Calculated properties

Within optB88-vdW//rev-vdW-DF2, surface-bound CHC on the Al-terminated (001) plane of theta-phase CuAl₂ (1.46 nm² cell) (remark: not checked against measurements; the surface itself rearranges; the thin slab's top layer has slid) is found to have an average formation energy per adsorbate with respect to CH₄ and H₂ gases, 5.5 adsorbates/nm² of 3.17 eV.
Within optB88-vdW//rev-vdW-DF2, atomic H adlayer on Al/Ir-terminated IrAl(110) (1.02 nm² cell) (remark: not checked against measurements) is found to have an average formation energy per adsorbate at a coverage of 15.6 nm⁻², relative to gas-phase H₂ of -0.45 eV, an average formation energy per adsorbate at a coverage of 17.6 nm⁻², relative to gas-phase H₂ of -0.35 eV, an average formation energy per adsorbate at a coverage of 21.5 nm⁻², relative to gas-phase H₂ of -0.16 eV and an average formation energy per adsorbate at a coverage of 23.5 nm⁻², relative to gas-phase H₂ of -0.09 eV.
an adlayer of NH on Al/Co-terminated CoAl(110) (0.91 nm² cell) was studied in RPBE//rev-vdW-DF2 (remark: not checked against measurements), where its average formation energy per adsorbate with respect to NH₃ and H₂ gases, 1.1 adsorbates/nm² equals 0.03 eV, its average formation energy per adsorbate with respect to NH₃ and H₂ gases, 4.4 adsorbates/nm² equals -0.02 eV, its average formation energy per adsorbate with respect to NH₃ and H₂ gases, 6.6 adsorbates/nm² equals 0.04 eV and its average formation energy per adsorbate with respect to NH₃ and H₂ gases, 14.3 adsorbates/nm² equals 0.79 eV.
an adlayer of dmap on Ni/Si-terminated NiSi(111) (1.54 nm² cell, dmap: 1-dimethylamino-2-propoxide) was studied in r2SCAN+rVV10//rev-vdW-DF2 (remark: not checked against measurements; lies above a mixture of thinner and denser layers in rev-vdW-DF2), where its integral formation energy per adsorbate at 3.2 nm⁻² coverage, vs. CH₄(g), H₂O(g), NH₃(g) and H₂(g) equals 3.36 eV.
an adlayer of SiH3 on Si/Ti-terminated C54-TiSi2(131) (axes a < b < c) (1.11 nm² cell) was studied in r2SCAN+rVV10//rev-vdW-DF2 (remark: not checked against measurements; at best metastable in rev-vdW-DF2), where its average formation energy per adsorbate with respect to SiH₄ and H₂ gases, 7.2 adsorbates/nm² equals -0.67 eV.
Within optB88-vdW//rev-vdW-DF2, an OH adlayer on the Si-terminated PtSi(011) surface (axes b < a < c) (1.58 nm² cell) (remark: not checked against measurements) is found to have an average formation energy per adsorbate with respect to H₂O and H₂ gases, 0.6 adsorbates/nm² of -1.52 eV and an average formation energy per adsorbate with respect to H₂O and H₂ gases, 5.1 adsorbates/nm² of -1.59 eV.
Within r2SCAN+rVV10//rev-vdW-DF2, N(CH₃)₂/Ti₅Si₃(0001), Si/Ti-terminated surface (1.44 nm² cell) (remark: not checked against measurements; the surface itself rearranges; run without spin, with rev-vdW-DF2's change with spin added) is found to have an E_f/adsorbate (mean) at 4.9 per nm², gas references CH₄, NH₃ and H₂ of 1.12 eV.
Within RPBE//rev-vdW-DF2, an adlayer of atomic N on Si-terminated TiSi(210) (axes b < c < a) (0.97 nm² cell) (remark: not checked against measurements; the surface itself rearranges; the thin slab's top layer has slid) is found to have an average formation energy per adsorbate at a coverage of 14.4 nm⁻², relative to gas-phase N₂ of -0.46 eV.
Within r2SCAN+rVV10//rev-vdW-DF2, a layer of H adatoms on the Ni-terminated (100) face of delta-phase Ni₂Si (axes b < a < c) (1.05 nm² cell) (remark: not checked against measurements; the surface itself rearranges; at best metastable in rev-vdW-DF2) is found to have an average formation energy per adsorbate at a coverage of 23.9 nm⁻², relative to gas-phase H₂ of 0.05 eV.
Within rev-vdW-DF2, an overlayer of NH on Si-terminated TaSi₂(101̄2) (1.53 nm² cell) (remark: not checked against measurements; the surface itself rearranges) is found to have an average formation energy per adsorbate with respect to NH₃ and H₂ gases, 2.0 adsorbates/nm² of -1.03 eV, an average formation energy per adsorbate with respect to NH₃ and H₂ gases, 3.9 adsorbates/nm² of -0.92 eV, an average formation energy per adsorbate with respect to NH₃ and H₂ gases, 5.9 adsorbates/nm² of -0.81 eV, an average formation energy per adsorbate with respect to NH₃ and H₂ gases, 9.8 adsorbates/nm² of -0.66 eV, an average formation energy per adsorbate with respect to NH₃ and H₂ gases, 11.8 adsorbates/nm² of -0.63 eV and an average formation energy per adsorbate with respect to NH₃ and H₂ gases, 13.8 adsorbates/nm² of -0.53 eV.
Within r2SCAN+rVV10//rev-vdW-DF2, a layer of adsorbed NH₂ on β-Mo₂N(001) with mixed Mo/N termination (1.08 nm² cell) (remark: not checked against measurements) is found to have an average formation energy per adsorbate with respect to NH₃ and H₂ gases, 0.9 adsorbates/nm² of -1.12 eV, an average formation energy per adsorbate with respect to NH₃ and H₂ gases, 3.7 adsorbates/nm² of -1.14 eV, an average formation energy per adsorbate with respect to NH₃ and H₂ gases, 5.6 adsorbates/nm² of -1.14 eV, an average formation energy per adsorbate with respect to NH₃ and H₂ gases, 6.5 adsorbates/nm² of -1.11 eV, an average formation energy per adsorbate with respect to NH₃ and H₂ gases, 7.4 adsorbates/nm² of -1.09 eV and an average formation energy per adsorbate with respect to NH₃ and H₂ gases, 9.3 adsorbates/nm² of -0.97 eV.
Within r2SCAN+rVV10//rev-vdW-DF2, I overlayer of adatoms on Al-terminated NiAl(100) (1.0 nm² cell) (remark: not checked against measurements) is found to have an average formation energy per adsorbate at a coverage of 1.0 nm⁻², relative to gas-phase I2 of -2.42 eV, an average formation energy per adsorbate at a coverage of 2.0 nm⁻², relative to gas-phase I2 of -2.44 eV, an average formation energy per adsorbate at a coverage of 3.0 nm⁻², relative to gas-phase I2 of -2.43 eV, an average formation energy per adsorbate at a coverage of 4.0 nm⁻², relative to gas-phase I2 of -2.43 eV, an average formation energy per adsorbate at a coverage of 5.0 nm⁻², relative to gas-phase I2 of -2.37 eV and an average formation energy per adsorbate at a coverage of 6.0 nm⁻², relative to gas-phase I2 of -2.30 eV.
Within optB88-vdW//rev-vdW-DF2, an adlayer of atomic Cl on Co(0001) (0.85 nm² cell) (remark: not checked against measurements) is found to have an average formation energy per adsorbate at a coverage of 1.2 nm⁻², relative to gas-phase Cl₂ of -2.37 eV, an average formation energy per adsorbate at a coverage of 2.4 nm⁻², relative to gas-phase Cl₂ of -2.36 eV, an average formation energy per adsorbate at a coverage of 4.7 nm⁻², relative to gas-phase Cl₂ of -2.35 eV, an average formation energy per adsorbate at a coverage of 5.9 nm⁻², relative to gas-phase Cl₂ of -2.32 eV, an average formation energy per adsorbate at a coverage of 7.1 nm⁻², relative to gas-phase Cl₂ of -2.27 eV and an average formation energy per adsorbate at a coverage of 8.2 nm⁻², relative to gas-phase Cl₂ of -2.20 eV.
Within rev-vdW-DF2, CHC-covered Ir(111) (1.03 nm² cell) (remark: the surface itself rearranges; at best metastable in rev-vdW-DF2; lies above a mixture of thinner and denser layers in rev-vdW-DF2) is found to have an average formation energy per adsorbate with respect to CH₄ and H₂ gases, 7.8 adsorbates/nm² of 3.35 eV.
Within r2SCAN+rVV10//rev-vdW-DF2, an adlayer of MoCp on Mo/Si-terminated tetragonal MoSi2(110) (1.25 nm² cell) (remark: not checked against measurements) is found to have an average formation energy per adsorbate at a coverage of 0.8 nm⁻², relative to bulk Mo and gas-phase CH₄ and H₂ of 5.65 eV, an average formation energy per adsorbate at a coverage of 2.4 nm⁻², relative to bulk Mo and gas-phase CH₄ and H₂ of 5.31 eV, an average formation energy per adsorbate at a coverage of 4.8 nm⁻², relative to bulk Mo and gas-phase CH₄ and H₂ of 6.37 eV and an average formation energy per adsorbate at a coverage of 5.6 nm⁻², relative to bulk Mo and gas-phase CH₄ and H₂ of 6.79 eV.
NH₂-covered Rh(211) (1.07 nm² cell) was studied in rev-vdW-DF2 (remark: the surface itself rearranges; lies above a mixture of thinner and denser layers in rev-vdW-DF2), where its average formation energy per adsorbate with respect to NH₃ and H₂ gases, 13.1 adsorbates/nm² equals 0.02 eV.
Within r2SCAN+rVV10//rev-vdW-DF2, an adlayer of TiCp on Al-terminated Al3Ti(110) (1.87 nm² cell) (remark: not checked against measurements) is found to have an average formation energy per adsorbate at a coverage of 0.5 nm⁻², relative to bulk Ti and gas-phase CH₄ and H₂ of 4.29 eV.
Within rev-vdW-DF2, (CH₃)₃CN adlayer/ε-TaN(101̄1) (N-terminated) (1.96 nm² cell) (remark: not checked against measurements; a forced packing, past saturation) is found to have an E_f/adsorbate (mean) at 4.1 per nm², gas references CH₄, NH₃ and H₂ of 1.56 eV.
Within optB88-vdW//rev-vdW-DF2, the (101̄1) face of ruthenium bearing a layer of surface-bound Me-amd (0.93 nm² cell, Me-amd: N,N'-dimethylacetamidinate) (remark: not checked against measurements) is found to have an E_f/adsorbate (mean) at 1.1 per nm², gas references CH₄, NH₃ and H₂ of 1.98 eV, an E_f/adsorbate (mean) at 2.2 per nm², gas references CH₄, NH₃ and H₂ of 2.12 eV and an E_f/adsorbate (mean) at 3.2 per nm², gas references CH₄, NH₃ and H₂ of 2.43 eV.
an adlayer of CH3C on Cu(111) (0.9 nm² cell) was studied in RPBE//rev-vdW-DF2, where its average formation energy per adsorbate with respect to CH₄ and H₂ gases, 1.1 adsorbates/nm² equals 3.45 eV, its average formation energy per adsorbate with respect to CH₄ and H₂ gases, 2.2 adsorbates/nm² equals 3.43 eV, its average formation energy per adsorbate with respect to CH₄ and H₂ gases, 3.3 adsorbates/nm² equals 3.43 eV, its average formation energy per adsorbate with respect to CH₄ and H₂ gases, 4.4 adsorbates/nm² equals 3.42 eV, its average formation energy per adsorbate with respect to CH₄ and H₂ gases, 5.5 adsorbates/nm² equals 3.54 eV and its average formation energy per adsorbate with respect to CH₄ and H₂ gases, 6.7 adsorbates/nm² equals 3.65 eV.
atomic Cl adlayer on Co/Si-terminated CoSi₂(110) (1.21 nm² cell) was studied in RPBE//rev-vdW-DF2 (remark: not checked against measurements), where its average formation energy per adsorbate at a coverage of 0.8 nm⁻², relative to gas-phase Cl₂ equals -1.61 eV, its average formation energy per adsorbate at a coverage of 3.3 nm⁻², relative to gas-phase Cl₂ equals -1.56 eV, its average formation energy per adsorbate at a coverage of 4.9 nm⁻², relative to gas-phase Cl₂ equals -1.52 eV, its average formation energy per adsorbate at a coverage of 6.6 nm⁻², relative to gas-phase Cl₂ equals -1.49 eV, its average formation energy per adsorbate at a coverage of 8.2 nm⁻², relative to gas-phase Cl₂ equals -1.43 eV and its average formation energy per adsorbate at a coverage of 9.9 nm⁻², relative to gas-phase Cl₂ equals -1.38 eV.
Within rev-vdW-DF2, the RuSi(110) surface in the CsCl structure, terminated by Ru and Si together, with adsorbed Cl atoms (0.97 nm² cell) (remark: not checked against measurements) is found to have an average formation energy per adsorbate at a coverage of 1.0 nm⁻², relative to gas-phase Cl₂ of -1.63 eV, an average formation energy per adsorbate at a coverage of 3.1 nm⁻², relative to gas-phase Cl₂ of -1.66 eV, an average formation energy per adsorbate at a coverage of 4.1 nm⁻², relative to gas-phase Cl₂ of -1.69 eV, an average formation energy per adsorbate at a coverage of 5.1 nm⁻², relative to gas-phase Cl₂ of -1.66 eV, an average formation energy per adsorbate at a coverage of 6.2 nm⁻², relative to gas-phase Cl₂ of -1.65 eV and an average formation energy per adsorbate at a coverage of 7.2 nm⁻², relative to gas-phase Cl₂ of -1.60 eV.
an adlayer of atomic F on Si-terminated MnP-type RhSi(011) (axes b < a < c) (1.58 nm² cell) was studied in r2SCAN+rVV10//rev-vdW-DF2 (remark: not checked against measurements; the surface itself rearranges; may be far too high, as forms that rebuild the surface were set aside), where its average formation energy per adsorbate at a coverage of 12.6 nm⁻², relative to gas-phase F₂ equals -3.83 eV, its average formation energy per adsorbate at a coverage of 17.7 nm⁻², relative to gas-phase F₂ equals -3.62 eV and its average formation energy per adsorbate at a coverage of 18.9 nm⁻², relative to gas-phase F₂ equals -3.56 eV.
Within optB88-vdW//rev-vdW-DF2, C overlayer of adatoms on Al-terminated Al₃Ta(110) (1.4 nm² cell) (remark: not checked against measurements; the surface itself rearranges; lies above a mixture of thinner and denser layers in rev-vdW-DF2) is found to have an average formation energy per adsorbate with respect to CH₄ and H₂ gases, 2.2 adsorbates/nm² of 2.37 eV, an average formation energy per adsorbate with respect to CH₄ and H₂ gases, 4.3 adsorbates/nm² of 2.21 eV, an average formation energy per adsorbate with respect to CH₄ and H₂ gases, 6.5 adsorbates/nm² of 2.08 eV and an average formation energy per adsorbate with respect to CH₄ and H₂ gases, 8.6 adsorbates/nm² of 2.00 eV.
an overlayer of CN on Al-terminated RuAl(100) (1.07 nm² cell) was studied in optB88-vdW//rev-vdW-DF2 (remark: not checked against measurements), where its E_f/adsorbate (mean) at 0.9 per nm², gas references CH₄, NH₃ and H₂ equals 1.85 eV, its E_f/adsorbate (mean) at 3.7 per nm², gas references CH₄, NH₃ and H₂ equals 1.90 eV, its E_f/adsorbate (mean) at 5.6 per nm², gas references CH₄, NH₃ and H₂ equals 1.98 eV and its E_f/adsorbate (mean) at 7.4 per nm², gas references CH₄, NH₃ and H₂ equals 2.17 eV.
C₂H₅-covered W(110) (1.14 nm² cell) was studied in optB88-vdW//rev-vdW-DF2, where its average formation energy per adsorbate with respect to CH₄ and H₂ gases, 0.9 adsorbates/nm² equals 0.51 eV, its average formation energy per adsorbate with respect to CH₄ and H₂ gases, 2.6 adsorbates/nm² equals 0.55 eV, its average formation energy per adsorbate with respect to CH₄ and H₂ gases, 3.5 adsorbates/nm² equals 0.58 eV, its average formation energy per adsorbate with respect to CH₄ and H₂ gases, 5.3 adsorbates/nm² equals 0.64 eV, its average formation energy per adsorbate with respect to CH₄ and H₂ gases, 6.1 adsorbates/nm² equals 0.81 eV and its average formation energy per adsorbate with respect to CH₄ and H₂ gases, 7.9 adsorbates/nm² equals 1.11 eV.
Within rev-vdW-DF2, an adlayer of MoCp on Si-terminated Mo3Si(110) (1.35 nm² cell) (remark: not checked against measurements; a forced packing, past saturation) is found to have an average formation energy per adsorbate at a coverage of 5.2 nm⁻², relative to bulk Mo and gas-phase CH₄ and H₂ of 5.71 eV.
Within RPBE//rev-vdW-DF2, atomic F adlayer on N/Ti-terminated TiN(100) (1.07 nm² cell) (remark: not checked against measurements; the surface itself rearranges) is found to have an average formation energy per adsorbate at a coverage of 14.9 nm⁻², relative to gas-phase F₂ of -3.21 eV.
Within rev-vdW-DF2, an adlayer of atomic Sc on Al/Sc-terminated Al3Sc(111) (1.16 nm² cell) (remark: not checked against measurements; lies above a mixture of thinner and denser layers in rev-vdW-DF2; the program warned about an electronic state) is found to have an average formation energy per adsorbate at a coverage of 3.4 nm⁻², relative to bulk Sc of 0.30 eV and an average formation energy per adsorbate at a coverage of 5.2 nm⁻², relative to bulk Sc of 0.25 eV.
Within r2SCAN+rVV10//rev-vdW-DF2, an adlayer of atomic I on Si-terminated NbSi2(10-12) (1.53 nm² cell) (remark: not checked against measurements; the surface itself rearranges) is found to have an average formation energy per adsorbate at a coverage of 6.5 nm⁻², relative to gas-phase I2 of -1.62 eV and an average formation energy per adsorbate at a coverage of 7.8 nm⁻², relative to gas-phase I2 of -1.37 eV.
an adlayer of atomic N on Hf/N-terminated HfN(100) (1.03 nm² cell) was studied in r2SCAN+rVV10//rev-vdW-DF2 (remark: not checked against measurements; the program warned about an electronic state), where its average formation energy per adsorbate at a coverage of 1.0 nm⁻², relative to gas-phase N₂ equals 0.01 eV.
an adlayer of BH on Mo(111) (1.2 nm² cell) was studied in r2SCAN+rVV10//rev-vdW-DF2, where its average formation energy per adsorbate with respect to BH₃ and H₂ gases, 0.8 adsorbates/nm² equals -1.95 eV, its average formation energy per adsorbate with respect to BH₃ and H₂ gases, 5.8 adsorbates/nm² equals -2.40 eV, its average formation energy per adsorbate with respect to BH₃ and H₂ gases, 8.3 adsorbates/nm² equals -2.36 eV, its average formation energy per adsorbate with respect to BH₃ and H₂ gases, 11.6 adsorbates/nm² equals -2.29 eV, its average formation energy per adsorbate with respect to BH₃ and H₂ gases, 14.1 adsorbates/nm² equals -2.11 eV and its average formation energy per adsorbate with respect to BH₃ and H₂ gases, 17.5 adsorbates/nm² equals -1.95 eV.